Computed values

1. Y6GaSn2 [P-62m], neutral antisite Ga on the Sn sublattice (Ga_Sn), supercell size: 27 atoms, reference: pure elements: LDA (remark: doubtful: it includes the strain energy of another functional's geometry) defect formation enthalpy ΔHf 0.9 eV